{"compound": "rock-salt CaTe", "method": "GW (G0W0@PBE)", "calculated minimum vertical band gap [eV]": 4.121}
{"compound": "LiNO3", "space_group": "R-3c", "method": "r²SCAN", "calculated minimum vertical band gap [eV]": 3.919}
{"compound": "ZrGeSi4N8", "space_group": "F-43m", "method": "GLLB-SC", "calculated minimum vertical band gap [eV]": 4.747}
{"compound": "Na2Te3", "space_group": "Cmce", "method": "PBEsol", "calculated minimum vertical band gap [eV]": 0.591}
{"compound": "ScGaMgO4", "space_group": "R3m", "method": "WC", "calculated minimum vertical band gap [eV]": 3.252}
{"compound": "LiBa2ReO6", "space_group": "Fm-3m", "system": "on the lattice of LiSr2ReO6", "method": "r²SCAN", "calculated minimum vertical band gap [eV]": 2.381}
{"compound": "ordered Sn0.75Si0.25O2", "space_group": "Pmmm", "system": "under biaxial strain of +2% in the (010) plane, other dimensions fixed", "method": "HSEsol", "calculated minimum vertical band gap [eV]": 1.986}
{"compound": "ordered Si0.25Ge0.75O2", "space_group": "C2", "method": "optB88-vdW", "calculated minimum vertical band gap [eV]": 3.768}